TASK gives an O vacancy with added S near the interface of amorphous HfO2 on amorphous SiO2 (0.3 Å into the amorphous HfO2 from interface 1) (remark: one site in one model; the glass itself may hold the carrier; includes a wider rearrangement of the stack; the same calculation in HSE06 missed its lab check) an ε(+2/0) − E_VBM, a-HfO2 of 0.89 eV.

HISS predicts that O_i near the a-HfO2/a-Al2O3 interface (3.2 Å into the amorphous HfO2 from interface 2, bonded to 1 Al + 1 Hf + 1 O at charge +2, bonded to 1 Al + 2 Hf at charge -2) (remark: one site in one model; a metastable level in HSE06; the same calculation in HSE06 missed its lab check) has an ε(0/-1) − E_VBM, a-HfO2 of 2.91 eV.